Simulation summary

CuGaO2, doped with 10^19.6 cm⁻³ Mg, grown at 350 °C with anion share 1 and copper share 1 by r2SCAN (remark: an upper limit) -> log₁₀(compensating charge density/cm⁻³) 12